Simulation summary

| crystal | space group | method | reflectance (450 nm) [%] | reflectance (550 nm) [%] | reflectance (633 nm) [%] | reflectance (650 nm) [%] |
|---|---|---|---|---|---|---|
| monoclinic Rh4Sn3Sb | Pm, no. 6 | r2SCAN meta-GGA | 46 | 52 | 55 | 54 |
| monoclinic Sc3Pt4Al7 | C2/m, no. 12 | r2SCAN meta-GGA | 49 | 57 | 62 | 62 |
| hexagonal Y2Au3Zn6 | P-62m, no. 189 | r2SCAN meta-GGA | 64 | 72 | 76 | 76 |
| orthorhombic Hf4Ru3Cu | Pmmm, no. 47 | r2SCAN meta-GGA | 43 | 52 | 56 | 56 |
| Pt5Cu2Ga | Pbam | r2SCAN meta-GGA | 60 | 65 | 68 | 69 |
| tetragonal Y2PdZn | P4/mmm, no. 123 | r2SCAN meta-GGA | 36 | 42 | 48 | 50 |
| cubic Co5AuS8 | F-43m, no. 216 | r2SCAN meta-GGA | 41 | 43 | 44 | 43 |
| Pt2SbTe | R3m | r²SCAN+rVV10 | 56 | 64 | 68 | 69 |
| trigonal YGa2Ge2 | P-3m1, no. 164 | r2SCAN meta-GGA | 54 | 55 | 55 | 55 |
| rhombohedral PbFe(BO3)2 | R-3, no. 148 | r²SCAN+U | 14 | 25 | 28 | 27 |
| orthorhombic Rh5CuZn6 | Immm, no. 71 | r2SCAN meta-GGA | 53 | 57 | 57 | 57 |
| tetragonal Ti4CuZn5 | P4/mmm, no. 123 | r2SCAN meta-GGA | 50 | 49 | 51 | 52 |
| cubic LaCu3O4 | Pm-3n, no. 223 | r²SCAN+U | 19 | 17 | 12 | 12 |
| tetragonal Zr4InGe7 | I-4m2, no. 119 | r2SCAN meta-GGA | 57 | 57 | 56 | 56 |
| La2RuPdN | P4/mmm | r2SCAN meta-GGA | 42 | 53 | 57 | 58 |
| hexagonal Nb4GeC2P | P-6m2, no. 187 | r2SCAN meta-GGA | 49 | 54 | 53 | 54 |
| orthorhombic BaCa2Rh | Cmcm, no. 63 | r2SCAN meta-GGA | 51 | 52 | 53 | 53 |
| tetragonal ordered Hf0.5Zr0.5C | P4/mmm, no. 123 | r2SCAN meta-GGA | 39 | 43 | 46 | 46 |
| orthorhombic La4BiAs3 | Pmmm, no. 47 | r²SCAN+rVV10 | 36 | 32 | 34 | 34 |
| monoclinic BaCuZn4 | C2/m, no. 12 | r2SCAN meta-GGA | 65 | 67 | 62 | 62 |
| Mg5Ni3 | C2/c | r2SCAN meta-GGA | 65 | 54 | 61 | 62 |
| MgTi3Pd12 | P4/mmm | r2SCAN meta-GGA | 61 | 64 | 69 | 69 |
| Co2Pd2O7 | Fd-3m | r²SCAN+U | 39 | 26 | 23 | 24 |
| tetragonal Ca2Rh4ZnAs3 | P-4m2, no. 115 | r2SCAN meta-GGA | 50 | 53 | 58 | 58 |
| RhIr4Al5 | P4/mmm | r2SCAN meta-GGA | 39 | 43 | 47 | 48 |
| PtCuZn2 | Pmmn | r2SCAN meta-GGA | 53 | 65 | 77 | 78 |
| Sc2AuS | Cmcm | r2SCAN meta-GGA | 35 | 44 | 52 | 52 |
| monoclinic CaAuInGa | C2/m, no. 12 | r2SCAN meta-GGA | 61 | 56 | 57 | 57 |
| orthorhombic HfZr5N3 | Cmmm, no. 65 | r2SCAN meta-GGA | 41 | 42 | 44 | 45 |
| trigonal SrMgCu2Si2 | P-3m1, no. 164 | r2SCAN meta-GGA | 44 | 37 | 30 | 30 |
| Ag5AuZn4 | C2/m | r2SCAN meta-GGA | 74 | 76 | 77 | 77 |
| orthorhombic LaMg2Ni | Cmcm, no. 63 | r2SCAN meta-GGA | 60 | 62 | 62 | 62 |